Computed values

* low-density a-InGaZnO₄ (ρ = 5.53 g/cm³), In atom (bonded to 6 O at 2.12 to 2.47 Å), defect-free, melt-quenched sample 6: LAK on r²SCAN geometries (remark: such values missed their lab check, which had only other elements; a learned potential made the glass) quadrupole coupling C_Q of ¹¹⁵In 128 MHz